{"compound": "PbZn₄Te₂Se₃", "space_group": "Cm", "system": "fixed PbCd₄Te₂Se₃ cell", "method": "DFT (r2SCAN)", "low-frequency dielectric constant": 16}